{"compound": "ZrO2 in the polar orthorhombic Pca2_1 structure with Al replacing 6.25% and Ge replacing 3.12% of the cations, charge-balanced by vacancies on 1.56% of the O sites", "system": "unstressed, one Zr29Al2GeO63 special quasi-random structure, single-domain, long axis labelled 1, positive 3 along the polarization relative to the fluorite parent phase", "method": "r2SCAN+rVV10", "remark": "the polar phase is strongly distorted", "clamped-ion piezoelectric constant e33 [C/m²]": 0.50, "internal-strain part of the piezoelectric constant e33 [C/m²]": -1.97, "clamped-ion elastic constant C33 [GPa]": 443}
{"compound": "wurtzite Al0.67Sc0.33N with Hf on 4.17% of the cation sites and C on 4.17% of the anion sites", "system": "unstressed single-domain crystal, disorder represented by a single Al30Sc16Hf2C2N46 quasirandom cell", "method": "r2SCAN+rVV10", "clamped-ion piezoelectric constant e33 [C/m²]": -0.47, "internal-strain part of the piezoelectric constant e33 [C/m²]": 3.33, "clamped-ion elastic constant C33 [GPa]": 356}
{"compound": "wurtzite Al0.83Sc0.17N with La on 4.17% of the cation sites", "system": "stress-free, one quasi-random Al38Sc8La2N48 cell, single domain", "method": "r2SCAN+rVV10", "clamped-ion piezoelectric constant e33 [C/m²]": -0.54, "internal-strain part of the piezoelectric constant e33 [C/m²]": 2.35, "clamped-ion elastic constant C33 [GPa]": 400}
{"compound": "ZrO2 in the polar orthorhombic Pca2_1 structure with Al replacing 3.12% and Gd replacing 3.12% of the cations, charge-balanced by vacancies on 1.56% of the O sites", "system": "unstressed, one Zr30AlGdO63 special quasi-random structure, single-domain, long axis labelled 1, positive 3 along the polarization relative to the fluorite parent phase", "method": "r2SCAN+rVV10", "clamped-ion piezoelectric constant e33 [C/m²]": 0.60, "internal-strain part of the piezoelectric constant e33 [C/m²]": -2.27, "clamped-ion elastic constant C33 [GPa]": 421}
{"compound": "wurtzite-type AlN with zinc substituted on 8.33% and silicon on 8.33% of the cation sites", "system": "(0001) growth plane, 0% biaxial strain, one quasi-random Al40Zn4Si4N48 simulation cell, free of domain walls", "method": "r2SCAN+rVV10", "clamped-ion piezoelectric constant e33 [C/m²]": -0.48, "internal-strain part of the piezoelectric constant e33 [C/m²]": 1.88, "clamped-ion elastic constant C33 [GPa]": 483}
{"compound": "Nd-substituted polar orthorhombic HfO2 with Nd on 6.25% of cation sites and 1.56% of the O sites vacant to compensate it", "system": "(001)-oriented film, ε = +2% (biaxial), one Hf30Nd2O63 special quasirandom structure, monodomain, x1 along the long cell axis, x3 along P referenced to fluorite", "method": "r2SCAN+rVV10", "clamped-ion piezoelectric constant e33 [C/m²]": 0.53, "internal-strain part of the piezoelectric constant e33 [C/m²]": -2.65, "clamped-ion elastic constant C33 [GPa]": 420}
{"compound": "Yb-substituted polar orthorhombic HfO2 with Yb on 6.25% of cation sites and 1.56% of the O sites vacant to compensate it", "system": "unstressed, one Hf30Yb2O63 special quasi-random structure, single-domain, long axis labelled 1, positive 3 along the polarization relative to the fluorite parent phase", "method": "r2SCAN+rVV10", "clamped-ion piezoelectric constant e33 [C/m²]": 0.58, "internal-strain part of the piezoelectric constant e33 [C/m²]": -1.88, "clamped-ion elastic constant C33 [GPa]": 445}
{"compound": "polar orthorhombic (Pca21) HfO2 with Y on 6.25% of the cation sites and Nb on 6.25% of the cation sites", "system": "(001)-oriented film, ε = +2% (biaxial), one Hf28Y2Nb2O64 special quasirandom structure, monodomain, x1 along the long cell axis, x3 along P referenced to fluorite", "method": "r2SCAN+rVV10", "clamped-ion piezoelectric constant e33 [C/m²]": 0.58, "internal-strain part of the piezoelectric constant e33 [C/m²]": -2.76, "clamped-ion elastic constant C33 [GPa]": 430}
{"compound": "wurtzite GaN with In on 8.33% of the cation sites", "system": "(0001) film at +1% biaxial strain, one quasi-random Ga44In4N48 cell, single domain", "method": "r2SCAN+rVV10", "clamped-ion piezoelectric constant e33 [C/m²]": -0.83, "internal-strain part of the piezoelectric constant e33 [C/m²]": 1.79, "clamped-ion elastic constant C33 [GPa]": 433}
{"compound": "wurtzite AlN containing 4.17 at.% gadolinium relative to total cations", "system": "unstressed single-domain crystal, disorder represented by a single Al46Gd2N48 quasirandom cell", "method": "r2SCAN+rVV10", "clamped-ion piezoelectric constant e33 [C/m²]": -0.46, "internal-strain part of the piezoelectric constant e33 [C/m²]": 2.00, "clamped-ion elastic constant C33 [GPa]": 455}
{"compound": "Lu-substituted polar orthorhombic ZrO2 with Lu on 6.25% of cation sites and 1.56% of the O sites vacant to compensate it", "system": "(111)-oriented film, ε = 0% (biaxial), one Zr30Lu2O63 special quasirandom structure, monodomain, x1 along the long cell axis, x3 along P referenced to fluorite", "method": "r2SCAN+rVV10", "clamped-ion piezoelectric constant e33 [C/m²]": 0.62, "internal-strain part of the piezoelectric constant e33 [C/m²]": -1.98, "clamped-ion elastic constant C33 [GPa]": 417}
{"compound": "polar orthorhombic (Pca21) ZrO2 with Zn on 3.12% of the cation sites and W on 3.12% of the cation sites", "system": "unstressed, one Zr30ZnWO64 special quasi-random structure, single-domain, long axis labelled 1, positive 3 along the polarization relative to the fluorite parent phase", "method": "r2SCAN+rVV10", "clamped-ion piezoelectric constant e33 [C/m²]": 0.65, "internal-strain part of the piezoelectric constant e33 [C/m²]": -2.46, "clamped-ion elastic constant C33 [GPa]": 425}
{"compound": "wurtzite-type ZnO with sodium substituted on 4.17% and scandium on 4.17% of the cation sites", "system": "unstressed single-domain crystal, disorder represented by a single Zn44Na2Sc2O48 quasirandom cell", "method": "r2SCAN+rVV10", "clamped-ion piezoelectric constant e33 [C/m²]": -0.65, "internal-strain part of the piezoelectric constant e33 [C/m²]": 2.09, "clamped-ion elastic constant C33 [GPa]": 296}
{"compound": "wurtzite Al0.75Sc0.25N containing 8.33 at.% boron relative to total cations", "system": "(0001) growth plane, 0% biaxial strain, one quasi-random Al32Sc12B4N48 simulation cell, free of domain walls", "method": "r2SCAN+rVV10", "clamped-ion piezoelectric constant e33 [C/m²]": -0.53, "internal-strain part of the piezoelectric constant e33 [C/m²]": 2.78, "clamped-ion elastic constant C33 [GPa]": 414}
{"compound": "Al-substituted polar orthorhombic ZrO2 with Al on 18.8% of cation sites and 4.69% of the O sites vacant to compensate it", "system": "unstressed, one Zr26Al6O61 special quasi-random structure, single-domain, long axis labelled 1, positive 3 along the polarization relative to the fluorite parent phase", "method": "r2SCAN+rVV10", "remark": "the polar phase is strongly distorted; functionals disagree widely", "clamped-ion piezoelectric constant e33 [C/m²]": 0.42, "internal-strain part of the piezoelectric constant e33 [C/m²]": -0.99}
{"compound": "wurtzite-type AlN with magnesium substituted on 16.7% and titanium on 16.7% of the cation sites", "system": "unstressed single-domain crystal, disorder represented by a single Al32Mg8Ti8N48 quasirandom cell", "method": "r2SCAN+rVV10", "clamped-ion piezoelectric constant e33 [C/m²]": -0.55, "internal-strain part of the piezoelectric constant e33 [C/m²]": 2.45, "clamped-ion elastic constant C33 [GPa]": 399}
{"compound": "orthorhombic (oIII, Pca2_1) HfO2 with 3.12% of its oxygen sites left vacant without charge compensation", "system": "Hf32O62 supercell, -2% biaxial strain in the (111) film plane, monodomain, long axis in direction 1 and fluorite-referenced polarization in direction 3", "method": "r2SCAN+rVV10", "clamped-ion piezoelectric constant e33 [C/m²]": 0.62, "internal-strain part of the piezoelectric constant e33 [C/m²]": -2.71, "clamped-ion elastic constant C33 [GPa]": 460}
{"compound": "Gd-substituted polar orthorhombic ZrO2 with Gd on 6.25% of cation sites and 1.56% of the O sites vacant to compensate it", "system": "(111)-oriented film, ε = +1% (biaxial), one Zr30Gd2O63 special quasirandom structure, monodomain, x1 along the long cell axis, x3 along P referenced to fluorite", "method": "r2SCAN+rVV10", "clamped-ion piezoelectric constant e33 [C/m²]": 0.60, "internal-strain part of the piezoelectric constant e33 [C/m²]": -1.46, "clamped-ion elastic constant C33 [GPa]": 411}
{"compound": "wurtzite Al0.75Sc0.25N containing 8.33 at.% lutetium relative to total cations", "system": "unstressed single-domain crystal, disorder represented by a single Al32Sc12Lu4N48 quasirandom cell", "method": "r2SCAN+rVV10", "clamped-ion piezoelectric constant e33 [C/m²]": -0.49, "internal-strain part of the piezoelectric constant e33 [C/m²]": 2.90, "clamped-ion elastic constant C33 [GPa]": 368}
{"compound": "Sn-doped polar orthorhombic (Pca2_1) HfO2 with Sn on 6.25% of the cation sites and uncompensated vacancies on 1.56% of the O sites", "system": "unstressed, one Hf30Sn2O63 special quasi-random structure, single-domain, long axis labelled 1, positive 3 along the polarization relative to the fluorite parent phase", "method": "r2SCAN+rVV10", "clamped-ion piezoelectric constant e33 [C/m²]": 0.63, "internal-strain part of the piezoelectric constant e33 [C/m²]": -2.01, "clamped-ion elastic constant C33 [GPa]": 442}
{"compound": "wurtzite-type GaN with zinc substituted on 8.33% and zirconium on 8.33% of the cation sites", "system": "unstressed single-domain crystal, disorder represented by a single Ga40Zn4Zr4N48 quasirandom cell", "method": "r2SCAN+rVV10", "clamped-ion piezoelectric constant e33 [C/m²]": -0.92, "internal-strain part of the piezoelectric constant e33 [C/m²]": 2.12, "clamped-ion elastic constant C33 [GPa]": 427}
{"compound": "Ga-substituted polar orthorhombic Hf0.5Zr0.5O2 with Ga on 12.5% of cation sites and 3.12% of the O sites vacant to compensate it", "system": "unstressed, one Hf14Zr14Ga4O62 special quasi-random structure, single-domain, long axis labelled 1, positive 3 along the polarization relative to the fluorite parent phase", "method": "r2SCAN+rVV10", "clamped-ion piezoelectric constant e33 [C/m²]": 0.44, "internal-strain part of the piezoelectric constant e33 [C/m²]": -1.84, "clamped-ion elastic constant C33 [GPa]": 437}
{"compound": "Ba-substituted polar orthorhombic ZrO2 with Ba on 3.12% of cation sites and 1.56% of the O sites vacant to compensate it", "system": "(111)-oriented film, ε = +3% (biaxial), one Zr31BaO63 special quasirandom structure, monodomain, x1 along the long cell axis, x3 along P referenced to fluorite", "method": "r2SCAN+rVV10", "clamped-ion piezoelectric constant e33 [C/m²]": 0.58, "internal-strain part of the piezoelectric constant e33 [C/m²]": -2.44, "clamped-ion elastic constant C33 [GPa]": 393}
{"compound": "wurtzite-type GaN with lithium substituted on 8.33% and phosphorus on 8.33% of the cation sites", "system": "unstressed single-domain crystal, disorder represented by a single Ga40Li4P4N48 quasirandom cell", "method": "r2SCAN+rVV10", "remark": "functionals disagree widely", "clamped-ion piezoelectric constant e33 [C/m²]": -0.77, "internal-strain part of the piezoelectric constant e33 [C/m²]": 1.25}